| formula | symmetry | system | functional | remark | result |
|---|---|---|---|---|---|
| Hf$_5$S$_6$Se$_2$Te$_2$ | #8 | - | optB88-vdW | doubtful | DOS near E$_F$ (about ±0.4 eV) 0.116 states/eV per atom |
| TiSnS$_2$Se$_2$ | #8 | -2.4% [100] uniaxial strain | GGA-PBE | doubtful: the average over energy may be far from the value at the Fermi level itself, and can even change the other way | DOS near E$_F$ (about ±0.4 eV) 0.265 states/eV per atom |
| Ta$_2$NbWO$_8$ | #44 | +0.8% (001) biaxial strain | r2SCAN meta-GGA | - | DOS near E$_F$ (about ±0.4 eV) 0.367 states/eV per atom |
| NbW$_3$Se$_8$ | #44 | -1% (010) biaxial strain | PBE+D3(BJ) | doubtful | DOS near E$_F$ (about ±0.4 eV) 0.273 states/eV per atom |
| W$_2$Mn$_3$Si | #194 | -3.6% [0001] uniaxial strain | AM05 | - | DOS near E$_F$ (about ±0.4 eV) 1.115 states/eV per atom; spin polarisation in the vicinity of the Fermi level 21.90 %; maximum site-projected spin moment 1.093 μB |
| Ge$_5$C$_7$ | #8 | P = 2 GPa | r2SCAN meta-GGA | - | DOS near E$_F$ (about ±0.4 eV) 0.139 states/eV per atom |
| MnFe$_2$Pt$_3$Ni$_6$ | #25 | shear strain of +1.5% between the [001] and [100] directions | GGA-PBE | - | DOS near E$_F$ (about ±0.4 eV) 0.844 states/eV per atom; spin polarisation in the vicinity of the Fermi level -33.48 %; maximum site-projected spin moment 3.436 μB |
| Be$_2$Mn | #194 | - | GGA-PBEsol | - | DOS near E$_F$ (about ±0.4 eV) 0.636 states/eV per atom |
| NiSb3 | Im-3 | - | optB86b-vdW | - | DOS near E$_F$ (about ±0.4 eV) 0.526 states/eV per atom |
| HfZrNb$_2$O$_8$ | #38 | +1% (001) biaxial strain | r2SCAN meta-GGA | doubtful: the average over energy may be far from the value at the Fermi level itself, and can even change the other way | DOS near E$_F$ (about ±0.4 eV) 0.553 states/eV per atom |
| La4PbSb2 | I-42d | - | GGA-PBE | doubtful: the average over energy may be far from the value at the Fermi level itself, and can even change the other way | DOS near E$_F$ (about ±0.4 eV) 0.882 states/eV per atom |
| Ni$_2$ZnHgSb$_4$ | #164 | - | GGA-PBE | - | DOS near E$_F$ (about ±0.4 eV) 0.397 states/eV per atom |
| PdCo$_3$Si$_8$ | #166 | P = 7.5 GPa | GGA-PBE | - | DOS near E$_F$ (about ±0.4 eV) 0.269 states/eV per atom |
| HfMoCo$_2$Si$_2$ | #26 | +0.75% (001) biaxial strain | WC | - | DOS near E$_F$ (about ±0.4 eV) 0.604 states/eV per atom |
| CrNbN$_2$ | #166 | - | GGA-PBEsol | - | DOS near E$_F$ (about ±0.4 eV) 0.511 states/eV per atom; spin polarisation in the vicinity of the Fermi level 1.52 %; maximum site-projected spin moment 1.742 μB; energy relative to the ordered P4/mmm structure 5.313 meV atom⁻¹ |
| Lu$_2$Bi$_2$AsCl | #156 | in the Y$_2$Bi$_2$AsCl lattice | PBE+D3(BJ) | - | DOS near E$_F$ (about ±0.4 eV) 0.642 states/eV per atom |
| PtAg$_6$CuAl$_8$ | #47 | - | WC | - | DOS near E$_F$ (about ±0.4 eV) 0.341 states/eV per atom |
| SnWS$_2$Se$_2$ | #156 | - | r2SCAN meta-GGA | - | DOS near E$_F$ (about ±0.4 eV) 0.204 states/eV per atom |
| ZrTa3Nb4N8 | P3m1 | -1% biaxial strain in the (0001) plane | rev-vdW-DF2 | - | DOS near E$_F$ (about ±0.4 eV) 0.223 states/eV per atom |
| MgRuSn$_4$ | #140 | +2.4% (001) biaxial strain | r2SCAN meta-GGA | doubtful | DOS near E$_F$ (about ±0.4 eV) 0.253 states/eV per atom |
| WCo$_2$Al | #225 | collinear AFM, moments changing sign from one (110) plane to the next | DFT-LDA | - | DOS near E$_F$ (about ±0.4 eV) 1.109 states/eV per atom; maximum site-projected spin moment 0.456 μB |
| ThCoGa4 | Cmcm | -4.5% uniaxial strain along [001] | WC | doubtful: the k-mesh, or the interpolation on it, may be too coarse | DOS near E$_F$ (about ±0.4 eV) 0.433 states/eV per atom |
| Hf$_2$NbTi$_5$Si$_8$ | #25 | -2.4% (010) biaxial strain | r2SCAN meta-GGA | - | DOS near E$_F$ (about ±0.4 eV) 0.532 states/eV per atom; energy relative to the unstrained structure 10.23 meV atom⁻¹; average of the two in-plane principal stresses (tension taken as positive) -4.290 GPa |
| Nb$_2$WTiO$_8$ | #6 | +1.6% (001) biaxial strain | r2SCAN meta-GGA | - | DOS near E$_F$ (about ±0.4 eV) 0.486 states/eV per atom; average of the two in-plane principal stresses (tension taken as positive) 4.344 GPa |